crystal, symmetry, system, functional, result, observed
YPSe₄, "P1̄, No. 2", "substitutional S impurity at the Se site (S_{Se}) (site 1 of 4), on 1 of 16 sublattice sites", HSE06+D3(BJ), calculated max. energy gap near EF 2.077 eV; calculated E_LUMO − E_HOMO 2.077 eV, -
Ba₃Hf₂ZrO₉, "P3̄m1, No. 164", "substitutional Cl impurity at the O site (Cl_{O}) (next to 1 Hf and 1 Zr), on 1 of 18 sublattice sites", PBEsol, calculated max. energy gap near EF 3.182 eV; calculated E_LUMO − E_HOMO 0.000 eV, -
C-type La₂O₃, -, "substitutional Cd impurity at the La site (Cd_{La}) (site 1 of 2), on 1 of 16 sublattice sites", HISS, calculated max. energy gap near EF 4.543 eV; calculated E_LUMO − E_HOMO 0.000 eV; net μ_spin per cell 1 μ_B; largest atomic spin magnetic moment 0.165 μ_B, "La2O3 (C-form, Ia-3): optical gap 5.6 eV (film, onset of strong absorption, UV absorption edge)"
VAl4O7, Cmcm, "neutral O vacancy (site 3 of 3), 24-atom cell", HSE06, calculated max. energy gap near EF 2.928 eV; calculated E_LUMO − E_HOMO 2.928 eV; net μ_spin per cell 6 μ_B; largest atomic spin magnetic moment 2.452 μ_B, -
In3GaSeS3, Pm, "Si substituting for In (next to 1 In and 3 S), 1 in 12", r2SCAN, calculated max. energy gap near EF 1.411 eV; calculated E_LUMO − E_HOMO 0.000 eV, -
Al5NP4, I-4, "neutral Al vacancy (next to 1 N), 30-atom cell", GW (G₀W₀@r2SCAN), calculated max. energy gap near EF 0.964 eV; calculated E_LUMO − E_HOMO 0.964 eV, -
wolframite-type GaNbO₄, -, -, GW (G₀W₀@r2SCAN), calculated max. energy gap near EF 4.819 eV; calculated E_LUMO − E_HOMO 4.819 eV, -
Mg₂RuH₄, "Cmcm, No. 63", "substitutional Os impurity at the Ru site (Os_{Ru}), on 1 of 8 sublattice sites", HSE06, calculated max. energy gap near EF 1.710 eV; calculated E_LUMO − E_HOMO 1.710 eV, -